Computed values

| crystal | space group | case | functional | density of electronic states g(E) within roughly 0.4 eV on either side of the Fermi level [states/eV per atom] |
|---|---|---|---|---|
| Zr4TiN5 | R-3m | S substituting for N (site 2 of 3), 20% S | TPSS | 0.425 |
| TiRhCu2Al8 | P422 | neutral point defect Va_{Al}, calculated in a cell of 24 atoms | PBE | 0.463 |
| YbScSi2 | Amm2 | point defect Ga_{Si} (8-fold site), (100) biaxial strain ε∥ = +0.75% (ordered-cell indexing), 25% Ga | PBEsol | 1.593 |
| indium antimonide-IV | Cmcm | - | BLYP | 0.360 |
| Au2CuSn3 | P-3m1 | - | PBE | 0.342 |
| Zr5CN4 | C2/m | neutral point defect Va_{Zr} (next to 6 N), calculated in a cell of 30 atoms | r2SCAN | 0.232 |
| nickeline (NiAs) | P63/mmc | neutral As vacancy, 32-atom cell | PBE | 0.611 |
| Mg2AgZn | Fm-3m | neutral point defect Zn_{Mg}, calculated in a cell of 32 atoms | PBE+D3(BJ) | 0.281 |
| LiPd2Sb | Fm-3m | neutral Li vacancy, 32-atom cell | PBE | 0.453 |
| SrAg2Ge2 | I4/mmm | - | WC | 0.327 |
| TaMo | R-3m | neutral point defect Va_{Mo} (next to 6 Mo and 2 Ta), calculated in a cell of 32 atoms | PBEsol | 0.827 |
| In2Ga2Sb3P | R3m | - | PBE | 0.120 |